DFT results

crystal & symmetry & functional & ΔH$_f$ [eV atom⁻¹] \\
\hline
CaYAuAg & F$\bar{4}$3m, no. 216 & DFT (LDA) & -0.6 \\